DFT results

We ran DFT-PBEsol on migration of the Pt interstitial in wurtzite zinc oxide (path: the lowest for long-range travel within one plane, charge 0) (remark: a rival form or path lies close; not checked against measurements) and found that its activation volume for migration (positive when the barrier increases with pressure) is 0.0 Å^3, its ∂E_m/∂ε_biax in the (001) plane, tensile strain positive is -53 meV/%, its minimum strain derivative of the migration barrier over orientations, uniaxial stress along [100] (tensile strain positive) is -37 meV/% and its maximum strain derivative of the migration barrier over orientations, uniaxial stress along [100] (tensile strain positive) is 1 meV/%.

We ran DFT-PBEsol on La migration by the interstitial mechanism in theta-Al2O3 [C2/m] (path: the lowest for long-range travel along one line, charge +3) (remark: a rival form or path lies close; not checked against measurements) and found that its activation volume for migration (positive when the barrier increases with pressure) is 7.2 Å^3, its ∂E_m/∂ε_biax in the (001) plane, tensile strain positive is -106 meV/% and its slope of the hopping barrier versus tensile strain for uniaxial loading along [100] is -166 meV/%.

When Ar migration by the interstitial mechanism in zinc-blende GaAs [F-43m] (path: the lowest for long-range travel, charge 0) is calculated with hybrid DFT (HSE06) (remark: the same calculation in r2SCAN missed its lab check), the activation volume for migration (positive when the barrier increases with pressure) is 4.9 Å^3, the strain derivative of the migration barrier for biaxial strain in the (001) plane (tensile positive), minimum over orientations is -35 meV/%, the dE_m/dε for in-plane biaxial strain, (001) plane (ε > 0 in tension, max. over orientations) is -20 meV/%, the minimum strain derivative of the migration barrier over orientations, uniaxial stress along [110] (tensile strain positive) is -55 meV/% and the maximum strain derivative of the migration barrier over orientations, uniaxial stress along [110] (tensile strain positive) is 35 meV/%.

We ran hybrid DFT (HSE06) on migration of the Ag interstitial in C-type scandium oxide (path: the lowest for long-range travel, charge +1) (remark: a rival form or path lies close; not checked against measurements) and found that its activation volume for migration (positive when the barrier increases with pressure) is 3.8 Å^3, its strain derivative of the migration barrier for biaxial strain in the (001) plane (tensile positive), minimum over orientations is -64 meV/%, its dE_m/dε for in-plane biaxial strain, (001) plane (ε > 0 in tension, max. over orientations) is -23 meV/%, its minimum strain derivative of the migration barrier over orientations, uniaxial stress along [110] (tensile strain positive) is -73 meV/% and its maximum strain derivative of the migration barrier over orientations, uniaxial stress along [110] (tensile strain positive) is 55 meV/%.